Computed values

Rb2ZnSe2 (Ibam)
functional: DFT-PBEsol
elastic Debye temperature: 161.4 K

Ti3Mo3PdAl (R3)
functional: DFT-PBEsol
remark: doubtful
resistivity from phonons at 300 K (in the basal plane): 205.7 μΩ cm
resistivity from phonons at 300 K (along c): 181.5 μΩ cm
electron-phonon coupling constant λ: 0.811
electrons' mean free path at 300 K: 1.120 nm

YRh3P (I4mm)
functional: PET-OMAD-S (machine-learned potential)
bulk modulus: 175 GPa

Na2SnTeO6 (R3)
functional: DFT (r2SCAN)
remark: without LO-TO splitting
top optical phonon: 678 cm⁻¹

ordered Hf0.5Zr0.5N (P-3m1)
functional: optB88-vdW
volume: 11.8 Å³ per atom

OsPdP (F-43m), keeping the OsPdAs lattice
functional: PET-OMat-S (machine-learned potential)
remark: without LO-TO splitting
top optical phonon: 246 cm⁻¹

Ca3Mn2O5 (Immm)
functional: DFT (r2SCAN)
net moment: 0.68 μB per atom

Sr2CuCoSi2 (P-4m2)
functional: DFT-PBEsol
density of states within about 0.2 eV of the Fermi level: 0.663 states/eV per atom
spin polarisation near the Fermi level: -4.56 %
shear modulus (Hill average): 21.59 GPa
Young's modulus (Hill average): 51.62 GPa
elastic constant C11: 98.03 GPa
elastic constant C12: 2.42 GPa